compound & case & functional & remark & result \\
\hline
amorphous Si85B15 at 2.456 g/cm³ & - & r²SCAN+rVV10 & a learned potential made the glass & modulus of elasticity in tension 125.732 GPa; mean coordination number (MCN) 4.140; bond length (mean) 2.247 Å; energy of formation 0.308 eV per atom; hydrostatic pressure 1.774 GPa \\
a-Ge$_{13}$Sb$_{25}$Se$_{37}$Te$_{25}$ & - & r²SCAN+rVV10 & a learned potential made the glass; this method failed its lab check; its conductivities tend to be low & thermal conductivity at 100 K from Allen-Feldman theory 0.133 W/m-K; thermal conductivity at 150 K from Allen-Feldman theory 0.140 W/m-K; thermal conductivity at 200 K from Allen-Feldman theory 0.142 W/m-K; thermal conductivity at 250 K from Allen-Feldman theory 0.143 W/m-K; thermal conductivity at 400 K from Allen-Feldman theory 0.145 W/m-K; thermal conductivity at 500 K from Allen-Feldman theory 0.145 W/m-K \\
amorphous ZrO2 & Sn on Zr's site & HSE06 hybrid DFT & this method missed its lab check; a learned potential made the glass; only 2 of 6 sites gave a value & spread (1σ) across sites of the vertical defect level above E$_{v}$ for charge +1 to 0 0.21 eV \\
a-Ge$_{23}$S$_{26}$Se$_{40}$Si$_{11}$ & - & r²SCAN with HSE06's shift & a learned potential made the glass & index of refraction at 1550 nm 2.248 \\